lone nickel adatom on suspended monolayer graphene with a subnanometre one-ring pore (six C atoms removed) whose 6 edge atoms are each capped by one fluorine atom by rev-vdW-DF2 on r²SCAN+rVV10 geometries (remark: the same calculation in r2SCAN+rVV10 missed its lab check) => ΔE_TS for atom permeation, referenced to the gas-phase atom -0.67 eV, E_TS for penetration vs. adatom on the pristine sheet 0.84 eV
one W atom on free-standing graphene with a divacancy whose 4 rim atoms are replaced by N and O in turn by RPBE on r²SCAN+rVV10 geometries (remark: the same calculation in r2SCAN+rVV10 missed its lab check) => ΔE_TS for atom permeation, referenced to the gas-phase atom -2.00 eV, E_TS for penetration vs. adatom on the pristine sheet -1.95 eV
one Rh atom on free-standing monolayer 1H-MoS2 with two S vacancies, one in each face and as close as they can be, at 4% biaxial tension by HSE06+rVV10 on r²SCAN+rVV10 geometries (remark: the same calculation in r2SCAN+rVV10 missed its lab check; may not be converged) => ΔE_TS for atom permeation, referenced to the gas-phase atom -4.73 eV, E_TS for penetration vs. adatom on the pristine sheet -1.88 eV
one Hf atom on defect-free freestanding single-layer 1T-TiS₂ by HSE06+rVV10 on r²SCAN+rVV10 geometries (remark: the same calculation in r2SCAN+rVV10 missed its lab check) => ΔE_TS for atom permeation, referenced to the gas-phase atom -5.22 eV
one Ta atom on defect-free freestanding single-layer 1T-SnS₂ by RPBE on r²SCAN+rVV10 geometries (remark: the same calculation in r2SCAN+rVV10 missed its lab check; may not be converged) => ΔE_TS for atom permeation, referenced to the gas-phase atom -4.75 eV
one scandium atom on a suspended hexagonal BN single layer with one nitrogen monovacancy by RPBE on r²SCAN+rVV10 geometries (remark: the same calculation in r2SCAN+rVV10 missed its lab check) => ΔE_TS for atom permeation, referenced to the gas-phase atom 1.00 eV, E_TS for penetration vs. adatom on the pristine sheet 0.93 eV
lone titanium atom on a free-standing one-layer GaSe membrane with one missing Se atom in the top face by RPBE on r²SCAN+rVV10 geometries (remark: the same calculation in r2SCAN+rVV10 missed its lab check; may not be converged) => ΔE_TS for atom permeation, referenced to the gas-phase atom -2.54 eV, E_TS for penetration vs. adatom on the pristine sheet -1.56 eV
one Pd atom on free-standing pristine monolayer 1T-PtSe2 by r²SCAN+rVV10 (remark: this method missed its lab check; may not be converged) => ΔE_TS for atom permeation, referenced to the gas-phase atom -0.36 eV, E_TS for penetration vs. bulk Pd 4.08 eV